First-principles data

According to r²SCAN + SOC + Boltzmann transport with a constant mean free path, TaNiP2 in Pnma (r2SCAN structure, axes b < a < c) (remark: not checked against measurements) has a transverse ordinary magnetoresistance Δρ/ρ0 (three-axis mean, B × mean free path = 100 T·nm) of 2.8 %, a transverse ordinary magnetoresistance Δρ/ρ0 (three-axis mean, B × mean free path = 1000 T·nm) of 79 %, an orbital Δρ/ρ (B ∥ I, three-axis average, Bℓ = 100 T nm) of 0.76 % and an orbital Δρ/ρ (B ∥ I, three-axis average, Bℓ = 1000 T nm) of 15 %.

At the r²SCAN+rVV10 level, the reaction RuCpEt(CO)2 → C9H9O2Ru* + H* (by C-H scission; RuCpEt(CO)2 = dicarbonyl(cyclopentadienyl)(ethyl)ruthenium) at a full inhibitor layer of butanethiol (bound by BuSH → C4H9S* + ½ H2; 5.7 per nm²), less one molecule per cell, on bare Ru(0001) (1.57 nm² cell) (remark: an unconfirmed saddle) shows a Bader partial charge on the reacting C atom in the transition-state structure of -0.29 e and a Bader partial charge on the reacting H atom in the transition-state structure of 0.04 e.

According to ωB97M(2) with measured sublimation enthalpies, the reaction IrCl(CO)3(g) + Al(CH3)2Cl(g) + 1/2 H2(g) → Ir(s) + Al(CH3)Cl2(g) + 3 CO(g) + CH4(g) (remark: the same calculation in ωB97M-V missed its lab check) has a reaction enthalpy at 298 K of 0.18 eV.

According to ωB97M-V/SMD//B3LYP-D4, the fifth intermediate in the aqueous cleavage of the Si-O bond of Si(OH)F2-OSiH3 (a cluster model of SiO2) by two HF (3 further explicit waters, etchant at 1 mol/L, its parts already together, associative path; at this point: adduct) has a Wiberg bond order between the central Si and the leaving O of 0.39, a net atomic charge of the silicon centre from intrinsic atomic orbitals of 2.00 e and an IAO charge on the leaving O of -0.84 e.

At the r²SCAN-D4//ωB97X-D3(BJ) level, the gas-phase dissociative ionization e⁻ + SeHMe → SeH + CH3⁺ + 2 e⁻ (remark: not checked against measurements) shows a 0 K thermochemical threshold energy of 12.64 eV.

According to PBEsol (partly with r²SCAN force constants) + T-matrix and Boltzmann transport, Al on Hf's site in monoclinic HfO2 in P21/c (charge +1, no free-carrier scattering, 1e20 defects/cm³, averaged over directions) (remark: the same calculation in r2SCAN missed its lab check on dopants that give free carriers; the host's anharmonic force constants fit less well than usual; rough, as a distortion around the defect is nearly unstable) has a phonon thermal conductivity at 300 K with the defect's mass mismatch but unchanged force constants of 12.3 W/m·K.

According to HSE06-D3(BJ)//r²SCAN+rVV10, the etch step *Zr + *OH + HCl(g) → *Zr-Cl + H2O(g) (HCl turning OH into H2O) on hydroxylated monoclinic ZrO2(-111), with 2.3 terminal OH, 2.3 bridging OH and 2.3 H2O per nm² (1.33 nm² surface cell) (remark: not checked against measurements) has a ΔE (separated reactants → separated products) of -0.55 eV, a net energy change from separated reactants to separated products at the best site located of -0.61 eV, an energy change on forming the adsorbed products from the separated reactants of -1.64 eV and a desorption energy of the gas-phase product of 1.09 eV.

At the r²SCAN+rVV10 level, the reaction Si-N + HBr → Si-Br + H-N of one molecule with one Si-N bond in amorphous Si2N2O (at one 1.75 Å bond picked as typical, with the attacked Si bonded to 2 O and 2 N, and the leaving N to 3 Si at angles of 131° and 132° to the bond) (remark: a learned potential made the glass) shows a ΔZPE of the pre-reaction complex (vs. free molecule + bare glass) of 0.08 eV and a ZPE-corrected minus uncorrected reaction energy (both measured from the free gas and the empty glass) of 0.18 eV.

According to r²SCAN with half a core hole, an O atom (neighbours Ga at 1.82 Å (which has 4 O), Ga at 1.89 Å (3 O), In at 2.06 Å (5 O); 3.01 Å from the defect) at an O vacancy (charge 0; the missing O was bonded to 2 In, 1 Ga and 1 Zn; nearest metals Ga at 1.4 Å, Zn at 1.6 Å, In at 2.5 Å, In at 2.9 Å and Ga at 3.1 Å) in low-density a-InGaZnO₄ (ρ = 5.53 g/cm³) (remark: such values missed their lab check; a learned potential made the glass) has a shift in the O K-edge absorption threshold with respect to the same atom without the defect of -0.75 eV and an O K-edge XAS centroid shift vs. the same atom in the defect-free structure of -0.11 eV.

According to r²SCAN, an O atom (bonded to 2 In and 2 Zn; 3.90 Å from the defect) at an O vacancy (charge 0; the missing O was bonded to 1 In and 3 Zn; nearest metals In at 1.7 Å, Zn at 2.0 Å, Zn at 2.3 Å, Zn at 2.5 Å and Zn at 3.4 Å) in amorphous In-Ga-Zn-O (In:Ga:Zn = 3:1:2) (remark: such values missed their lab check; a learned potential made the glass; it may ionize in a larger cell) has a NQCC C_Q for ¹⁷O of 3.08 MHz and a η (EFG) of 0.81.

According to GGA-PBEsol, the band of the symmetric C-H stretch of CH3 bonded to C (one mode per cell) at the reacting site after the step Si-H* + Si(nPr)(OMe)3 → Si-Si(nPr)(OMe)2* + MeOH on Si(100)-(2×1), with one H on each dimer atom (1.2 nm² cell) (remark: the product may have lower forms) has a harmonic vibrational frequency of 2942 cm⁻¹.

At the HSE level, Sb on Hf's site in HfZrO4 in P-1 (an ordered alloy) (remark: this method missed its lab check) shows a highest stable charge q of 1 e and a lowest stable charge state q of -1 e.

At the ωB97M-V/SMD//B3LYP-D4 level, the aqueous oxidation of the Si-Ge bond of SiF3-GeH3 (a cluster model of SiGe) by HO2⁻ (3 further explicit waters, etchant at 1 mol/L, multistep oxidation) (remark: this method missed its lab check) shows a relative Gibbs energy of the pre-reactive complex (25 °C, separated reactants as zero) of 18.6 kJ/mol, a Gibbs free energy of the intermediate (adduct) relative to the separated reactants at 25 °C of -54.3 kJ/mol, a G_rel of TS2 (Ge–O formation, Si–Ge and O–O scission, H-transfer, 25 °C, zero at isolated reactants) of -10.9 kJ/mol and a Gibbs free energy change from the separated reactants to the product complex at 25 °C of -528.5 kJ/mol.

At the LAK + Boltzmann transport with a constant mean free path level, LaCuPb in No. 194 (geometry optimized at the r²SCAN level) (remark: the same calculation in r2SCAN missed its lab check; the mean Hall coefficient's sign depends on the scattering that is assumed; so anisotropic that a polycrystal's value can lie far from the mean) shows an ordinary RH (B ∥ a, B → 0, 295 K) of -6.33 ×10⁻¹⁰ m³/C, a low-field ordinary Hall coefficient RH at 295 K for B ∥ c of -0.547 ×10⁻¹⁰ m³/C and an ordinary RH at 295 K (low-field limit, directional average, negative if electron-like) of -4.41 ×10⁻¹⁰ m³/C.

At the ωB97M-V//ωB97X-D3(BJ) level, gaseous IrHF (name: fluorohydridoiridium) (remark: not checked against measurements; a ground state's spin is unsure) shows a vertical ionization energy of 9.54 eV, an adiabatic ionisation potential (AIP) of 9.39 eV and an EA_ad of 2.57 eV.

According to r²SCAN+rVV10 + harmonic transition-state theory on rescaled r²SCAN geometries and vibrations, O interstitial migration in Nb (niobium metal) in No. 229 (remark: the same calculation in r2SCAN missed its lab check on diffusivities) has a common logarithm of the diffusion constant in m² s⁻¹ at 100 °C of -22.5, a common logarithm of the diffusion constant in m² s⁻¹ at 400 °C of -15.5, a common logarithm of the diffusion constant in m² s⁻¹ at 800 °C of -12.3, an Arrhenius activation energy Ea of diffusion at 400 °C of 1.17 eV and a common logarithm of the diffusion frequency factor D₀ in m²/s at 400 °C of -6.8.

At the r²SCAN level, the 14 non-hydroxyl O atoms (those within 4 Å of the defect) at interstitial H (charge +1; as a hydroxyl; nearest metals In at 2.3 Å, Ga at 2.6 Å, In at 2.6 Å, In at 2.7 Å and Ga at 2.9 Å) in amorphous In-Ga-Zn-O (In:Ga:Zn = 2:2:1) (remark: not checked against measurements; a learned potential made the glass; without the cell's charged background, about 0.2 eV higher per unit of positive charge) shows a mean initial-state ΔEB(O 1s) relative to the same atoms with no defect of -0.04 eV.

At the GGA-PBEsol level, the step along [010] on the Al-ended (100) surface of NiAl (nickel monoaluminide) in No. 221 (stepped (301) surface, 8.6 Å terraces separated by unreconstructed monolayer-high steps, edge termination favored by PBEsol at the middle of the chemical potential range, least coordinated site Al with 8 neighbors, 0.5 Al atoms per period short of the bulk-plus-terrace count) shows a reduction in step energy per period due to relaxation of 88 meV, a number of extra broken bonds per step period relative to the terraces (2.98 Å cutoff) of 2, a step-edge repeat length of 2.86 Å and a ledge height of 2.86 Å.

According to optB88-vdW//rev-vdW-DF2, an adlayer of AlCl on Cu(111) (0.9 nm² cell) (remark: not checked against measurements; the surface itself rearranges; at best metastable in rev-vdW-DF2) has an average E_ads at 13.3 adsorbates/nm², negative for exothermic adsorption of -1.66 eV.

At the PBE0-D3(BJ)/SMD//B3LYP-D4 with no outer waters level, the aqueous conversion of [Bi(NH2OH)(H2O)7]³⁺ (dodecahedral, singlet, ligand bound by 1 O on N, protonated at amine N) to [Bi(NH2OH)(H2O)8]³⁺ (tricapped trigonal prismatic, singlet, ligand bound by 1 amine N, protonated at O on N) (balanced by liquid water; ligand, in any protonation state: hydroxylamine) (remark: not checked against measurements) shows a standard Gibbs energy change at 25 °C of 26.2 kJ/mol.

According to scalar-relativistic r²SCAN, a single gas-phase pair of neutral Li and Zn atoms (lowest state found, positive when the dipole vector (− to +) points toward Zn) has a μ(R = 0.3 Å) of 0.04 D, a μ(R = 0.35 Å) of -0.12 D, a μ(R = 0.4 Å) of -0.30 D, a μ(R = 0.45 Å) of -0.53 D, a μ(R = 0.5 Å) of -0.80 D and a μ(R = 0.6 Å) of -3.78 D.

According to RPBE//rev-vdW-DF2, the reaction Mo(PhEt)2* → Mo(cyclo[C(CHCH3)CHCHCHCHCH])(PhEt)* + H* on Mo(110) precovered with 9.1 H per nm² (1.75 nm² cell, PhEt: ethylbenzene) (remark: any barrier to entering the layer is left out) has an energy of the activated complex relative to the reactant in the gas phase of 0.98 eV.

At the PBE0-D4//rev-vdW-DF2 level, the Mo₂Cl₁₀ crystal (molecular crystal, space group Pnma, Z = 4) (remark: the same calculation in rev-vdW-DF2 missed its lab check on differences between like compounds; melting and decomposition are ignored; the crystal's vibrations may need more k-points; the crystal's electronic state is unsure) shows a log10 of the 25 °C saturation vapor pressure in Pa of 0.9, a log10 of the 50 °C saturation vapor pressure in Pa of 2.0, a log10 of the 100 °C saturation vapor pressure in Pa of 3.7, a log10 of the 150 °C saturation vapor pressure in Pa of 5.0 and a T_sub(P_vap = 1 Torr) of 326 K.

At the HSE06-D3(BJ)//r²SCAN+rVV10 level, the reaction AlCH3(g) → AlCH3* (adsorption of a growth species) on GaN(0001)-(2×2)-Ga_ad, clean surface (1.05 nm² surface cell) (remark: not checked against measurements) shows an Ead (< 0 for a bound adsorbate) of -3.17 eV.